First-principles data

| formula | symmetry | case | theory | remark | result |
|---|---|---|---|---|---|
| Y166 | #191 | - | r²SCAN+DMFT at 600 K with a fixed double counting | - | thermoelectric power factor S²σ of the paramagnetic phase at 600 K from DMFT 0.0 μW/(cm K²); electronic thermal conductivity κ_e in the paramagnetic state at 600 K from DMFT 6.7 W m⁻¹ K⁻¹ |
| ScMn4Al8 | #139 | - | r²SCAN+DMFT at 600 K with a fixed double counting | with mostly assumed scattering | thermoelectric power factor S²σ of the paramagnetic phase at 600 K from DMFT 0.0 μW/(cm K²); electronic thermal conductivity κ_e in the paramagnetic state at 600 K from DMFT 16.1 W m⁻¹ K⁻¹ |
| RbMn2Te4 | P2/m | - | r²SCAN+DMFT at 600 K with a fixed double counting | sensitive to the assumed scattering | thermoelectric power factor S²σ of the paramagnetic phase at 600 K from DMFT 0.3 μW/(cm K²) |
| TiFeNi6 | #225 | double counting: fixed, bands: r2scan, kelvin: 600 | r²SCAN+DMFT at 600 K with a fixed double counting | sensitive to the assumed scattering | thermoelectric power factor S²σ of the paramagnetic phase at 600 K from DMFT 6.3 μW/(cm K²) |